DFT results

r²SCAN on HSE06 geometries gives C on O's site next to Sr on Hf's site in monoclinic HfO2 (P21/c) (charge -1, spin 1/2, on the O site with 3 Hf at a mean 2.08 Å, about C1 symmetry, nucleus: O with 3 Hf at 2.04 to 2.15 Å, 2.71 Å from the atom with the most spin) a Voronoi atomic spin population ρ of 0.035 electrons.